Relaxed structures from a DFT study of Ir on Zn's site in ZnO (P63mc)

They can include metastable forms and reference structures, such as a clean host or a free molecule. Learned potentials proposed many of the starting structures, and made any amorphous part.

A periodic cell (IrO150Zn149, charge +3), relaxed in DD-r2SCAN (23.1% exact exchange):
300
Lattice="16.1289 0 0 -8.0644 13.968 0 0 0 15.5288" pbc="T T T"
Zn -1.613 4.628 0.035
Zn 1.612 4.628 0.035
Zn -0.001 7.454 0.002
Zn -1.61 10.241 0.002
Zn 1.609 10.241 0.002
Zn -4.864 10.258 0.035
Zn 4.862 10.258 0.035
Zn -3.251 13.051 0.035
Zn 3.25 13.051 0.035
Zn -3.254 7.434 0.062
Zn 3.252 7.434 0.062
Zn -0.001 13.068 0.062
O -0.001 1.863 1.962
O 3.227 1.863 1.961
O 6.451 1.86 1.961
O 9.676 1.86 1.961
O 12.901 1.863 1.961
O -1.61 4.658 1.988
O 1.608 4.658 1.988
O 4.836 4.657 1.961
O 8.064 4.656 1.955
O 11.291 4.657 1.961
O -3.227 7.449 2.007
O 3.226 7.449 2.007
O -0.001 7.483 1.964
O 6.449 7.45 1.961
O 9.679 7.45 1.961
O -4.836 10.246 1.988
O -1.585 10.227 1.964
O 1.584 10.227 1.964
O 4.835 10.246 1.988
O 8.064 10.241 1.961
O -6.452 13.036 1.962
O -3.227 13.033 1.988
O -0.001 13.038 2.007
O 3.226 13.033 1.988
O 6.45 13.036 1.962
Zn 1.612 0.931 2.582
Zn 4.838 0.94 2.591
Zn 8.064 0.95 2.6
Zn 11.289 0.94 2.591
Zn 14.515 0.931 2.582
Zn -0.001 3.711 2.603
Zn 3.233 3.721 2.591
Zn 6.453 3.726 2.579
Zn 9.674 3.726 2.579
Zn 12.895 3.721 2.591
Zn -1.611 6.514 2.594
Zn 1.609 6.514 2.594
Zn 4.854 6.509 2.6
Zn 8.064 6.515 2.579
Zn 11.274 6.509 2.6
Zn -3.229 9.317 2.594
Zn 3.227 9.316 2.594
Zn 6.458 9.307 2.591
Zn 9.669 9.307 2.591
Zn -4.851 12.112 2.603
Zn -1.619 12.105 2.594
Zn 1.617 12.105 2.594
Zn 4.85 12.112 2.603
Zn 8.064 12.105 2.582
Zn -0.001 9.312 2.675
O 6.452 3.726 4.548
O 9.675 3.726 4.548
O 8.064 6.517 4.548
O 1.613 0.931 4.55
O 4.84 0.936 4.558
O 8.064 0.937 4.566
O 11.288 0.936 4.558
O 14.515 0.931 4.55
O -0.001 3.725 4.568
O 3.23 3.724 4.558
O 12.897 3.724 4.558
O -1.618 6.513 4.568
O 1.616 6.513 4.568
O 4.843 6.515 4.566
O 11.284 6.515 4.566
O -3.233 9.311 4.568
O 3.231 9.311 4.568
O 6.454 9.308 4.558
O 9.673 9.308 4.558
O -4.84 12.106 4.568
O -1.616 12.112 4.568
O 1.615 12.112 4.568
O 4.838 12.106 4.568
O 8.064 12.105 4.55
O -0.001 9.312 4.683
Zn -0.001 1.854 5.169
Zn 3.222 1.86 5.169
Zn 6.449 1.872 5.172
Zn 9.679 1.872 5.172
Zn 12.906 1.86 5.169
Zn -1.621 4.636 5.173
Zn 1.62 4.636 5.173
Zn 4.845 4.65 5.172
Zn 11.282 4.65 5.172
Zn 8.064 4.656 5.163
Zn -3.241 7.441 5.17
Zn -0.001 7.383 5.166
Zn 3.24 7.441 5.17
Zn 6.46 7.447 5.172
Zn 9.668 7.447 5.172
Zn -4.86 10.246 5.173
Zn 4.859 10.246 5.173
Zn 8.064 10.247 5.169
Zn -1.671 10.276 5.166
Zn 1.67 10.276 5.166
Zn -6.459 13.041 5.169
Zn 6.458 13.041 5.169
Zn -3.24 13.053 5.173
Zn -0.001 13.054 5.17
Zn 3.238 13.053 5.173
O -0.001 1.86 7.141
O 3.222 1.86 7.14
O 6.449 1.863 7.145
O 9.678 1.863 7.145
O 12.906 1.86 7.14
O -1.614 4.651 7.15
O 1.613 4.651 7.15
O 4.838 4.654 7.145
O 8.064 4.656 7.136
O 11.29 4.654 7.145
O 6.452 7.451 7.145
O 9.675 7.451 7.145
O -4.844 10.245 7.15
O 4.843 10.245 7.15
O 8.064 10.247 7.14
O -6.454 13.038 7.141
O -3.231 13.04 7.15
O 3.229 13.04 7.15
O 6.453 13.038 7.141
O -3.228 7.449 7.151
O -0.001 7.429 7.196
O 3.227 7.449 7.151
O -1.632 10.254 7.196
O 1.63 10.254 7.196
O -0.001 13.039 7.151
Zn -0.001 9.312 7.305
Zn 1.61 0.93 7.751
Zn 4.833 0.943 7.751
Zn 8.064 0.95 7.753
Zn 11.294 0.943 7.751
Zn 14.518 0.93 7.751
Zn -0.001 3.712 7.752
Zn 3.233 3.715 7.751
Zn 6.455 3.727 7.752
Zn 9.672 3.727 7.752
Zn 12.894 3.715 7.751
Zn -1.649 6.49 7.755
Zn 1.648 6.49 7.755
Zn 4.854 6.509 7.753
Zn 8.064 6.513 7.752
Zn 11.273 6.509 7.753
Zn -3.269 9.295 7.755
Zn 3.268 9.295 7.755
Zn 6.463 9.31 7.751
Zn 9.664 9.31 7.751
Zn -4.851 12.112 7.752
Zn 4.849 12.112 7.752
Zn 8.064 12.109 7.751
Zn -1.621 12.151 7.755
Zn 1.619 12.151 7.755
O 1.612 0.931 9.725
O 4.841 0.934 9.727
O 8.064 0.933 9.732
O 11.287 0.934 9.727
O 14.515 0.931 9.725
O -0.001 3.732 9.731
O 3.228 3.726 9.727
O 6.453 3.726 9.726
O 9.674 3.726 9.726
O 12.899 3.726 9.727
O -1.623 6.523 9.749
O 1.622 6.523 9.749
O 4.84 6.517 9.732
O 8.064 6.516 9.726
O 11.288 6.517 9.732
O -3.228 9.301 9.749
O 3.226 9.301 9.749
O 6.452 9.308 9.727
O 9.676 9.308 9.727
O -4.834 12.102 9.731
O -1.605 12.112 9.749
O 1.604 12.112 9.749
O 4.832 12.102 9.731
O 8.064 12.106 9.725
Zn -0.001 1.856 10.336
Zn 3.221 1.86 10.332
Zn 6.448 1.873 10.337
Zn 9.679 1.873 10.337
Zn 12.907 1.86 10.332
Zn -1.622 4.625 10.338
Zn 1.621 4.625 10.338
Zn 4.846 4.649 10.337
Zn 11.282 4.649 10.337
Zn 8.064 4.656 10.34
Zn -0.001 7.347 10.267
Zn 6.461 7.447 10.337
Zn 9.666 7.447 10.337
Zn 8.064 10.248 10.332
Zn -4.871 10.251 10.338
Zn -1.702 10.294 10.267
Zn 1.701 10.294 10.267
Zn 4.869 10.251 10.338
Zn -6.458 13.04 10.336
Zn 6.457 13.04 10.336
Zn -3.249 13.06 10.338
Zn 3.248 13.06 10.338
Zn -3.255 7.433 10.353
Zn 3.254 7.433 10.353
Zn -0.001 13.07 10.353
O -0.001 9.312 10.572
O -0.001 1.864 12.309
O 3.216 1.857 12.306
O 6.444 1.855 12.312
O 9.684 1.855 12.312
O 12.911 1.857 12.306
O -1.603 4.661 12.315
O 1.602 4.661 12.315
O 4.828 4.654 12.312
O 8.064 4.656 12.313
O 11.3 4.654 12.312
O -3.214 7.457 12.334
O 3.212 7.457 12.334
O 6.448 7.46 12.312
O 9.68 7.46 12.312
O -4.83 10.249 12.315
O 4.828 10.249 12.315
O 8.064 10.253 12.306
O -6.451 13.036 12.309
O -3.227 13.025 12.315
O -0.001 13.022 12.334
O 3.226 13.025 12.315
O 6.449 13.036 12.309
O -0.001 7.485 12.454
O -1.583 10.225 12.453
O 1.581 10.225 12.454
Ir -0.001 9.312 12.622
Zn 1.605 0.927 12.933
Zn 4.821 0.95 12.935
Zn 11.306 0.95 12.935
Zn 14.523 0.927 12.933
Zn 8.064 0.976 12.939
Zn -0.001 3.701 12.949
Zn 3.233 3.701 12.935
Zn 6.452 3.725 12.928
Zn 9.676 3.725 12.928
Zn 12.895 3.701 12.935
Zn 4.877 6.496 12.939
Zn 8.064 6.517 12.928
Zn 11.251 6.496 12.939
Zn 6.475 9.317 12.935
Zn 9.652 9.317 12.935
Zn -4.86 12.117 12.949
Zn 4.858 12.117 12.949
Zn 8.064 12.114 12.933
Zn -1.758 6.414 13.044
Zn 1.756 6.414 13.044
Zn -3.389 9.239 13.044
Zn 3.388 9.239 13.044
Zn -1.632 12.283 13.044
Zn 1.631 12.283 13.044
O -0.001 9.312 14.665
O 1.614 0.932 14.899
O 4.84 0.923 14.899
O 8.064 0.924 14.9
O 11.287 0.923 14.899
O 14.514 0.932 14.899
O -0.001 3.731 14.91
O 3.219 3.73 14.899
O 6.449 3.724 14.895
O 9.679 3.724 14.895
O 12.908 3.73 14.899
O 4.832 6.522 14.9
O 8.064 6.521 14.895
O 11.295 6.522 14.9
O 6.443 9.314 14.899
O 9.684 9.314 14.899
O -4.834 12.102 14.91
O 4.832 12.102 14.91
O 8.064 12.104 14.899
O -1.618 6.525 14.955
O 1.617 6.525 14.955
O -3.223 9.305 14.955
O 3.222 9.305 14.955
O -1.606 12.107 14.955
O 1.604 12.107 14.955
Zn -0.001 1.855 15.526
Zn 3.224 1.862 15.525
Zn 6.448 1.868 15.526
Zn 9.679 1.868 15.526
Zn 12.903 1.862 15.525
Zn 4.842 4.651 15.526
Zn 8.064 4.656 15.517
Zn 11.286 4.651 15.526
Zn 6.457 7.449 15.526
Zn 9.67 7.449 15.526
Zn 8.064 10.244 15.525
Zn -6.459 13.041 15.526
Zn 6.457 13.041 15.526

A periodic cell (IrO150Zn149, charge +2, net moment 1 μB), relaxed in DD-r2SCAN (23.1% exact exchange):
300
Lattice="16.1289 0 0 -8.0644 13.968 0 0 0 15.5288" pbc="T T T"
Zn 12.833 1.902 0.004
Zn -1.629 4.665 -0.002
Zn 1.601 4.663 0.004
Zn -3.21 7.417 0
Zn -1.585 10.227 0.005
Zn 4.827 10.249 0.004
Zn 0.036 13.039 0
Zn -0.141 1.927 0.082
Zn 3.245 1.891 0.051
Zn -4.792 10.09 0.087
Zn 8.05 10.212 0.051
Zn -3.07 13.072 0.087
Zn 6.326 13.126 0.082
O -6.4 13.007 1.749
O 3.214 1.846 1.989
O -0.017 1.853 2.017
O 6.438 1.862 1.961
O 9.664 1.867 1.96
O 12.887 1.871 1.969
O -1.614 4.647 1.965
O 1.607 4.648 1.968
O 4.825 4.651 1.96
O 8.052 4.663 1.958
O 11.279 4.664 1.96
O -3.224 7.444 1.966
O 0.001 7.444 1.962
O 3.226 7.449 1.962
O 6.449 7.463 1.96
O 9.671 7.46 1.961
O -4.829 10.223 2.017
O -1.607 10.24 1.97
O 1.619 10.245 1.962
O 4.843 10.252 1.968
O 8.072 10.261 1.989
O -3.204 13.039 2.017
O 0.005 13.038 1.966
O 3.233 13.042 1.965
O 6.452 13.056 2.017
Zn 1.602 0.899 2.561
Zn 4.847 0.943 2.623
Zn 8.058 0.935 2.586
Zn 11.271 0.937 2.589
Zn 14.476 0.954 2.639
Zn -0.003 3.738 2.612
Zn 3.219 3.731 2.6
Zn 6.446 3.73 2.583
Zn 9.666 3.731 2.579
Zn 12.888 3.738 2.589
Zn -1.608 6.512 2.587
Zn 1.616 6.518 2.585
Zn 4.838 6.518 2.582
Zn 8.057 6.52 2.583
Zn 11.284 6.522 2.586
Zn -3.194 9.29 2.618
Zn 0.014 9.304 2.585
Zn 3.228 9.309 2.585
Zn 6.443 9.315 2.6
Zn 9.671 9.298 2.623
Zn -4.818 12.093 2.586
Zn -1.578 12.088 2.618
Zn 1.621 12.104 2.587
Zn 4.825 12.101 2.612
Zn 8.087 12.131 2.561
O 1.611 0.896 4.536
O 9.671 3.728 4.548
O 8.094 12.125 4.536
O 4.837 0.931 4.578
O 8.058 0.932 4.552
O 11.284 0.933 4.555
O 14.506 0.937 4.591
O 0.002 3.723 4.572
O 3.221 3.719 4.562
O 6.446 3.725 4.55
O 12.898 3.729 4.555
O -1.611 6.515 4.554
O 1.616 6.515 4.552
O 4.84 6.517 4.55
O 8.062 6.523 4.55
O 11.286 6.523 4.552
O -3.217 9.309 4.577
O 0.006 9.308 4.552
O 3.23 9.311 4.552
O 6.454 9.319 4.562
O 9.676 9.313 4.579
O -4.852 12.113 4.555
O -1.606 12.099 4.576
O 1.617 12.105 4.554
O 4.842 12.104 4.572
Zn 0.004 1.86 5.166
Zn 3.217 1.86 5.166
Zn 6.457 1.87 5.182
Zn 9.67 1.868 5.17
Zn 12.883 1.874 5.186
Zn -1.619 4.655 5.178
Zn 1.614 4.662 5.183
Zn 4.838 4.658 5.174
Zn 8.059 4.659 5.168
Zn 11.281 4.659 5.17
Zn -3.225 7.437 5.178
Zn 0.003 7.446 5.171
Zn 3.227 7.449 5.17
Zn 6.45 7.449 5.174
Zn 9.673 7.441 5.182
Zn -4.831 10.236 5.172
Zn -1.597 10.234 5.187
Zn 1.618 10.242 5.171
Zn 4.834 10.239 5.183
Zn 8.062 10.251 5.166
Zn -6.444 13.033 5.238
Zn -3.216 13.034 5.172
Zn 0.011 13.042 5.178
Zn 3.223 13.042 5.178
Zn 6.455 13.034 5.166
O -0.003 1.864 7.144
O 3.228 1.865 7.143
O 6.452 1.865 7.15
O 9.673 1.867 7.139
O -1.618 4.654 7.146
O 4.839 4.656 7.144
O 8.06 4.658 7.139
O 11.284 4.657 7.139
O -3.226 7.44 7.146
O 0.002 7.446 7.141
O 3.227 7.449 7.14
O 6.451 7.449 7.144
O 9.675 7.447 7.15
O -4.833 10.232 7.149
O 1.617 10.242 7.141
O 8.063 10.24 7.143
O -3.214 13.038 7.149
O 0.008 13.041 7.146
O 3.225 13.042 7.146
O 6.449 13.038 7.144
O 12.894 1.867 7.153
O 1.614 4.653 7.152
O -1.607 10.239 7.154
O 4.842 10.244 7.152
O -6.446 13.033 7.242
Zn 1.612 0.985 7.744
Zn -4.783 12.073 7.741
Zn 8.018 12.079 7.744
Zn 4.846 0.938 7.756
Zn 8.067 0.935 7.761
Zn 11.279 0.935 7.76
Zn 14.503 0.939 7.75
Zn -0.006 3.736 7.757
Zn 3.231 3.735 7.762
Zn 6.453 3.73 7.761
Zn 9.672 3.727 7.755
Zn 12.894 3.732 7.76
Zn -1.608 6.516 7.757
Zn 1.616 6.521 7.758
Zn 4.837 6.519 7.757
Zn 8.061 6.514 7.761
Zn 11.288 6.514 7.761
Zn -3.21 9.294 7.756
Zn 0.011 9.305 7.76
Zn 3.225 9.308 7.758
Zn 6.445 9.302 7.762
Zn 9.675 9.302 7.756
Zn -1.59 12.101 7.756
Zn 1.617 12.102 7.757
Zn 4.826 12.105 7.757
O 4.833 0.931 9.735
O 8.059 0.932 9.733
O 11.283 0.933 9.732
O 14.511 0.934 9.729
O 0 3.723 9.732
O 3.224 3.72 9.738
O 6.447 3.725 9.733
O 9.671 3.728 9.727
O 12.898 3.73 9.732
O -1.606 6.515 9.728
O 1.617 6.515 9.73
O 4.838 6.519 9.729
O 8.061 6.522 9.733
O 11.287 6.522 9.733
O -3.214 9.303 9.731
O 0.009 9.307 9.731
O 3.231 9.31 9.73
O 6.454 9.316 9.738
O 9.674 9.317 9.735
O -1.6 12.099 9.731
O 1.619 12.101 9.728
O 4.84 12.107 9.732
O 1.611 0.943 9.765
O -4.813 12.09 9.765
O 8.053 12.101 9.765
Zn -6.44 13.03 9.93
Zn -0.03 1.88 10.347
Zn 6.457 1.869 10.346
Zn 9.672 1.869 10.343
Zn 12.887 1.871 10.339
Zn -1.619 4.658 10.341
Zn 1.61 4.66 10.344
Zn 4.839 4.662 10.343
Zn 8.062 4.657 10.343
Zn 11.282 4.657 10.343
Zn -3.219 7.434 10.339
Zn 0.005 7.446 10.343
Zn 3.225 7.45 10.343
Zn 6.446 7.446 10.343
Zn 9.674 7.442 10.346
Zn -4.825 10.197 10.34
Zn -1.598 10.234 10.342
Zn 1.618 10.24 10.343
Zn 4.833 10.243 10.344
Zn -3.179 13.048 10.34
Zn 0.016 13.039 10.339
Zn 3.221 13.041 10.341
Zn 6.421 13.054 10.347
Zn 3.247 1.879 10.36
Zn 8.061 10.216 10.36
O -0.012 1.848 12.327
O 3.213 1.843 12.345
O 6.439 1.862 12.323
O 9.666 1.87 12.316
O 12.889 1.87 12.314
O -1.617 4.645 12.315
O 1.608 4.644 12.32
O 4.831 4.653 12.319
O 8.055 4.661 12.316
O 11.277 4.662 12.316
O -3.222 7.43 12.313
O 0.003 7.443 12.315
O 3.227 7.449 12.316
O 6.45 7.458 12.319
O 9.671 7.46 12.322
O -4.823 10.207 12.32
O -1.606 10.239 12.318
O 1.62 10.243 12.315
O 4.847 10.254 12.321
O 8.075 10.264 12.345
O -3.187 13.041 12.32
O 0.018 13.043 12.313
O 3.233 13.046 12.315
O 6.458 13.054 12.327
Zn 4.849 0.933 12.947
Zn 8.063 0.935 12.93
Zn 11.273 0.94 12.929
Zn 1.592 1.003 12.93
Zn 14.48 0.952 12.946
Zn -0.011 3.736 12.935
Zn 3.225 3.737 12.933
Zn 6.449 3.73 12.93
Zn 9.667 3.73 12.931
Zn 12.887 3.735 12.929
Zn -1.604 6.508 12.926
Zn 1.616 6.516 12.929
Zn 4.837 6.519 12.929
Zn 8.059 6.518 12.93
Zn 11.286 6.518 12.93
Zn -3.189 9.272 12.932
Zn 0.016 9.303 12.929
Zn 3.229 9.31 12.929
Zn 6.441 9.306 12.933
Zn 9.681 9.302 12.947
Zn -4.682 12.015 12.901
Zn -1.56 12.093 12.932
Zn 1.626 12.103 12.926
Zn 4.823 12.109 12.935
Zn 7.993 12.087 12.93
O -6.379 12.995 13.142
O 4.797 0.912 14.924
O 8.039 0.929 14.904
O 11.261 0.935 14.902
O 14.461 0.963 14.915
O -0.008 3.719 14.908
O 3.203 3.698 14.908
O 6.431 3.726 14.902
O 9.659 3.735 14.903
O 12.885 3.748 14.902
O -1.601 6.513 14.898
O 1.618 6.509 14.9
O 4.836 6.52 14.901
O 8.053 6.535 14.902
O 11.28 6.541 14.904
O -3.197 9.289 14.904
O 0.014 9.304 14.9
O 3.236 9.312 14.901
O 6.463 9.345 14.908
O 9.673 9.357 14.924
O -1.579 12.092 14.904
O 1.624 12.098 14.898
O 4.84 12.115 14.908
O 1.485 0.916 15.011
O -4.689 12.018 15
O 8.015 12.223 15.011
Ir -6.343 12.974 15.209
Zn 6.445 1.876 15.525
Zn 9.65 1.874 15.52
Zn 4.825 4.663 15.523
Zn 8.046 4.666 15.518
Zn 11.266 4.673 15.52
Zn 0.009 7.445 15.522
Zn 9.662 7.448 15.525
Zn 3.223 7.451 15.522
Zn 6.438 7.458 15.523
Zn 1.622 10.237 15.522
Zn 3.21 13.045 15.527

A periodic cell (IrO150Zn149, charge +1, net moment 2 μB), relaxed in DD-r2SCAN (23.1% exact exchange):
300
Lattice="16.1289 0 0 -8.0644 13.968 0 0 0 15.5288" pbc="T T T"
Zn -0.019 1.911 0.043
Zn 6.497 1.869 0.002
Zn -1.614 4.668 0
Zn 1.622 4.667 0
Zn 4.868 4.676 0.005
Zn -3.22 7.439 0
Zn 6.448 7.413 0.005
Zn 9.694 7.406 0.002
Zn -4.831 10.192 0.037
Zn 4.833 10.229 0
Zn 0.012 13.036 0
Zn 3.215 13.031 0
Zn 6.4 13.029 0.043
Zn -3.178 13.055 0.037
Zn 3.362 1.952 0.073
Zn 8.054 10.08 0.073
O -6.511 13.071 1.784
O -0.006 1.875 1.996
O 3.248 1.876 2.02
O 6.464 1.865 1.971
O 9.686 1.858 1.965
O 12.91 1.858 1.965
O 11.298 4.65 1.965
O -1.612 4.661 1.969
O 1.617 4.659 1.97
O 4.847 4.657 1.974
O 8.073 4.651 1.966
O 3.227 7.449 1.965
O 6.455 7.441 1.974
O 9.681 7.437 1.971
O -3.229 7.455 1.97
O -0.003 7.453 1.964
O -4.854 10.244 1.998
O -1.62 10.247 1.965
O 1.608 10.244 1.964
O 4.838 10.237 1.97
O 8.064 10.217 2.02
O -3.235 13.05 1.998
O -0.006 13.036 1.97
O 3.222 13.033 1.969
O 6.438 13.035 1.996
Zn -4.886 12.133 2.516
Zn 1.616 0.937 2.561
Zn 4.866 0.94 2.617
Zn 8.077 0.93 2.588
Zn 11.296 0.928 2.586
Zn 14.512 0.933 2.603
Zn 0.002 3.746 2.599
Zn 6.461 3.727 2.591
Zn 9.685 3.72 2.584
Zn 12.908 3.721 2.586
Zn 3.23 3.751 2.61
Zn -1.614 6.525 2.587
Zn 1.61 6.527 2.583
Zn 4.836 6.52 2.592
Zn 8.067 6.509 2.591
Zn 11.297 6.508 2.588
Zn -3.225 9.315 2.592
Zn -0.005 9.315 2.581
Zn 3.217 9.31 2.583
Zn 6.431 9.295 2.61
Zn 9.683 9.284 2.617
Zn -1.616 12.103 2.592
Zn 1.606 12.103 2.587
Zn 4.821 12.093 2.599
Zn 8.061 12.1 2.561
O 1.612 0.917 4.542
O -4.873 12.125 4.512
O 8.077 12.113 4.542
O 4.844 0.936 4.58
O 8.068 0.931 4.557
O 11.294 0.929 4.555
O 14.516 0.931 4.569
O 0.001 3.731 4.566
O 3.224 3.733 4.574
O 6.454 3.725 4.559
O 9.681 3.722 4.554
O 12.906 3.722 4.555
O -1.616 6.522 4.556
O 1.61 6.523 4.553
O 4.837 6.519 4.56
O 8.065 6.515 4.559
O 11.292 6.515 4.557
O -3.229 9.317 4.56
O -0.005 9.314 4.552
O 3.22 9.312 4.553
O 6.443 9.309 4.574
O 9.676 9.304 4.58
O -1.619 12.105 4.56
O 1.608 12.106 4.556
O 4.834 12.101 4.566
Zn -4.841 10.258 5.147
Zn -3.24 13.03 5.147
Zn 0.001 1.868 5.16
Zn 3.224 1.867 5.16
Zn 6.463 1.866 5.181
Zn 9.681 1.861 5.173
Zn 12.899 1.864 5.177
Zn -1.617 4.662 5.174
Zn 1.611 4.669 5.181
Zn 4.846 4.659 5.178
Zn 8.071 4.652 5.174
Zn 11.293 4.652 5.173
Zn 6.453 7.441 5.178
Zn 9.68 7.437 5.181
Zn -3.229 7.452 5.173
Zn -0.003 7.454 5.171
Zn 3.223 7.451 5.173
Zn -1.612 10.243 5.175
Zn 1.608 10.243 5.171
Zn 4.826 10.238 5.181
Zn 8.06 10.242 5.16
Zn -6.459 13.041 5.208
Zn -0.004 13.037 5.173
Zn 3.218 13.037 5.174
Zn 6.447 13.033 5.16
O -0.006 1.87 7.14
O 3.228 1.869 7.14
O 6.457 1.864 7.15
O 9.679 1.862 7.143
O 12.901 1.863 7.147
O -1.618 4.66 7.145
O 1.611 4.661 7.15
O 4.845 4.658 7.147
O 8.068 4.653 7.144
O 11.291 4.654 7.143
O 6.453 7.443 7.147
O 9.678 7.444 7.15
O -3.229 7.451 7.143
O -0.002 7.453 7.142
O 3.224 7.451 7.143
O -4.84 10.245 7.128
O -1.617 10.246 7.146
O 1.609 10.243 7.142
O 4.833 10.242 7.15
O 8.06 10.237 7.14
O -3.228 13.037 7.128
O -0.003 13.039 7.143
O 3.219 13.038 7.145
O 6.442 13.037 7.14
O -6.459 13.041 7.212
Zn 4.846 0.933 7.745
Zn 1.612 0.981 7.734
Zn 9.679 9.304 7.745
Zn -4.805 12.086 7.733
Zn 8.02 12.081 7.734
Zn 8.07 0.932 7.761
Zn 11.288 0.932 7.762
Zn 14.51 0.935 7.753
Zn -0.006 3.739 7.757
Zn 3.23 3.739 7.753
Zn 6.457 3.727 7.763
Zn 9.68 3.723 7.76
Zn 12.901 3.726 7.762
Zn -1.614 6.524 7.757
Zn 1.609 6.526 7.762
Zn 4.835 6.52 7.759
Zn 8.065 6.512 7.763
Zn 11.292 6.513 7.761
Zn -3.226 9.309 7.754
Zn -0.003 9.314 7.76
Zn 3.217 9.311 7.762
Zn 6.441 9.301 7.753
Zn -1.61 12.107 7.754
Zn 1.607 12.104 7.757
Zn 4.823 12.103 7.757
O 4.839 0.929 9.721
O 8.067 0.93 9.732
O 11.295 0.929 9.733
O 14.522 0.928 9.729
O 0 3.732 9.73
O 3.225 3.734 9.726
O 6.454 3.724 9.733
O 9.681 3.722 9.731
O 12.907 3.721 9.733
O -1.615 6.525 9.728
O 1.609 6.523 9.732
O 4.834 6.521 9.729
O 8.066 6.517 9.733
O 11.292 6.517 9.732
O -3.233 9.318 9.728
O -0.007 9.316 9.731
O 3.22 9.313 9.732
O 6.443 9.307 9.726
O 9.68 9.312 9.721
O -4.837 12.104 9.746
O -1.622 12.108 9.728
O 1.606 12.104 9.728
O 4.832 12.101 9.73
O 1.613 0.95 9.752
O 8.047 12.096 9.752
Zn -6.461 13.042 9.976
Zn 3.256 1.886 10.34
Zn 6.458 1.864 10.345
Zn 9.68 1.861 10.347
Zn 12.901 1.863 10.35
Zn -1.617 4.666 10.344
Zn 1.614 4.665 10.347
Zn 4.845 4.662 10.343
Zn 8.069 4.653 10.348
Zn 11.292 4.653 10.347
Zn 6.449 7.441 10.343
Zn 9.679 7.443 10.345
Zn -3.226 7.452 10.344
Zn -0.003 7.455 10.347
Zn 3.223 7.451 10.347
Zn -1.616 10.245 10.347
Zn 1.607 10.243 10.347
Zn 4.831 10.237 10.347
Zn 8.058 10.205 10.34
Zn -0.003 13.036 10.344
Zn 3.214 13.035 10.344
Zn -0.024 1.887 10.352
Zn -4.841 10.224 10.358
Zn -3.211 13.048 10.357
Zn 6.418 13.045 10.352
O -0.007 1.88 12.323
O 3.252 1.882 12.308
O 6.457 1.86 12.317
O 9.686 1.859 12.317
O 12.917 1.854 12.323
O -1.617 4.666 12.315
O 1.617 4.657 12.32
O 4.852 4.659 12.312
O 8.074 4.65 12.318
O 11.297 4.65 12.317
O 3.225 7.45 12.318
O 6.456 7.436 12.312
O 9.682 7.446 12.317
O -3.232 7.459 12.314
O -0.004 7.454 12.318
O 1.607 10.244 12.318
O 4.84 10.239 12.32
O 8.06 10.21 12.308
O -4.858 10.26 12.325
O -1.627 10.251 12.319
O -3.251 13.045 12.325
O -0.012 13.037 12.314
O 3.215 13.035 12.315
O 6.433 13.033 12.323
Zn 8.073 0.931 12.932
Zn 11.295 0.929 12.934
Zn 1.629 1.07 12.944
Zn 6.461 3.724 12.934
Zn 9.685 3.72 12.934
Zn 12.908 3.721 12.934
Zn -0.008 3.757 12.94
Zn 3.242 3.754 12.941
Zn -1.619 6.529 12.933
Zn 1.609 6.526 12.935
Zn 4.837 6.519 12.931
Zn 8.069 6.51 12.934
Zn 11.295 6.51 12.932
Zn -3.233 9.314 12.94
Zn -0.009 9.317 12.934
Zn 3.217 9.311 12.935
Zn 6.434 9.283 12.941
Zn 7.952 12.021 12.944
Zn -1.618 12.11 12.94
Zn 1.6 12.105 12.933
Zn 4.807 12.096 12.94
Zn 4.853 0.939 12.951
Zn 14.521 0.928 12.95
Zn 9.677 9.295 12.951
Zn -4.801 12.083 12.996
O -6.527 13.08 13.121
O 4.875 0.937 14.919
O 8.088 0.927 14.903
O 11.311 0.922 14.905
O 14.552 0.91 14.923
O 0.004 3.741 14.908
O 6.463 3.725 14.906
O 9.691 3.716 14.905
O 12.921 3.71 14.905
O 3.251 3.764 14.908
O -1.609 6.519 14.903
O 1.611 6.523 14.905
O 4.834 6.521 14.901
O 8.07 6.508 14.906
O 11.305 6.5 14.903
O -3.221 9.298 14.908
O -0.005 9.315 14.903
O 3.22 9.311 14.905
O 6.43 9.27 14.908
O 9.69 9.277 14.919
O -1.599 12.108 14.908
O 1.613 12.102 14.903
O 4.826 12.094 14.908
O 1.712 1.127 14.97
O 7.944 11.921 14.97
O -4.742 12.049 14.974
Ir -6.607 13.126 15.228
Zn 9.7 1.857 15.524
Zn 12.918 1.854 15.526
Zn 8.082 4.646 15.525
Zn 11.306 4.639 15.524
Zn 0 7.454 15.522
Zn 3.223 7.451 15.523
Zn -1.615 10.244 15.523
Zn 1.608 10.241 15.522
